Calculated properties

1. CuBiSCl$_2$ [Cmcm, orthorhombic]: r2SCAN+D3(BJ) (remark: doubtful) m$_h$* (harmonic average over directions) 1.169 m₀
2. Cs$_2$NaF$_3$ (cesium sodium fluoride) [P$\bar{3}$m1, trigonal]: DFT-PBE (remark: doubtful) m$_h$* (harmonic average over directions) 2.389 m₀